Simulation summary

rearranged form of hydroxylated hexagonal La2O3(0001), with OH, recoil ejection of OH from the surface, whole OH group kicked along the outward surface normal, 2 O–La bonds to the surface, group's O atom 0.76 Å below the topmost atom, 1.20 nm² cell, 0 K by r²SCAN molecular dynamics (remark: not checked against measurements; it probably comes clear as an ion, and the cost of making it neutral is counted) → estimated final outward KE of escaped OH following a recoil of 6.239 eV 0.34 eV
rearranged form of amorphous HfO2 with F, then modified (added HF: 3.3 per nm²), recoil ejection of OH from the surface, whole OH group kicked along the outward surface normal, 3 O–Hf bonds to the surface, group's O atom 3.07 Å below the topmost atom, 1.19 nm² cell, 0 K by r²SCAN molecular dynamics (remark: not checked against measurements; a learned potential made the glass) → estimated final outward KE of escaped OH following a recoil of 8.114 eV 0.17 eV, estimated final outward KE of escaped OH following a recoil of 9.697 eV 2.14 eV